| Crystal | System | Functional | Remark | Reaction energy to the separated products [eV] | Energy of reaction to the adsorbed products (desorption not included) [eV] | Product desorption energy [eV] |
|---|---|---|---|---|---|---|
| otherwise H-covered 4H-SiC(0001) with bilayer steps | reaction CH3* + H* → CH4(g) (recombinative desorption) at an atom of a step's edge and the lower terrace's nearest (C-CH3 and Si-H), 2.62 nm² cell | rev-vdW-DF2//r2SCAN+rVV10 | not checked against measurements; a state with two lone dangling bonds may have a lower, spin-polarized form | 2.49 | 2.34 | 0.15 |